Simulation summary

Task: estimate the r2SCAN ΔSCF on r2SCAN+rVV10 geometries result for an N atom (in C10H23MoN3; bonded to 2 C and Mo) of the adsorbed product of the step O-Mo(NtBu)2(NMe2)* + O → O-Mo(NtBu)2(NMeCH2)* + OH (earlier: Mo(NtBu)2(NMe2)2 binds at O-H and loses NMe2 as HNMe2) on α-cristobalite SiO2(101) with 4.9 Q³ silanols/nm² (adsorbed at a surface density of 0.61 × 10¹⁴ per cm²) (remark: not checked against measurements; the product may have lower forms).
Answer: core-level N 1s binding-energy shift (relative to N bonded to 2 C and Mo in gaseous Mo(NtBu)2(NMe2)2) 1.93 eV, initial-state part of the N 1s shift (relative to N bonded to 2 C and Mo in gaseous Mo(NtBu)2(NMe2)2) 2.82 eV and final-state (screening) part of the N 1s shift (relative to N bonded to 2 C and Mo in gaseous Mo(NtBu)2(NMe2)2) -0.89 eV

Q: What does HSE06 ΔSCF on r2SCAN geometries give for V_N-Si_N in β-Si3N4 (charge 0, on the N site with 3 Si at 1.73 Å and the N site with 3 Si at 1.73 to 1.74 Å, atom: N with 3 Si at 1.72 to 1.73 Å, 4.9 Å from the defect) (remark: such values missed their lab check)?
A: The N 1s core-level shift relative to the same site in the perfect crystal is -0.14 eV and the N 1s XPS chemical shift vs. the mean of all nitrogen sites in the defect-free crystal is -0.04 eV.

Q: What does r2SCAN ΔSCF on r2SCAN+rVV10 geometries give for an N atom (in C8H25MoN4; bonded to 2 C and Mo; N-C 1.45 Å, N-Mo 2.02 Å) of reacted Mo(NMe2)4 (turned into C8H25MoN4 (with H from the slab, on Ru)) on Ru(0001) with 1 ML of H in fcc sites (adsorbed at a surface density of 0.99 × 10¹⁴ per cm²) (remark: not checked against measurements; other products may be lower)?
A: The core-level N 1s binding-energy shift (relative to N bonded to 2 C and Mo in gaseous Mo(NMe2)4, after adding the adsorbate-free surface's work function) is -0.47 eV, the initial-state part of the N 1s shift (relative to N bonded to 2 C and Mo in gaseous Mo(NMe2)4, after adding the adsorbate-free surface's work function) is 1.59 eV and the final-state (screening) part of the N 1s shift (relative to N bonded to 2 C and Mo in gaseous Mo(NMe2)4, after adding the adsorbate-free surface's work function) is -2.06 eV.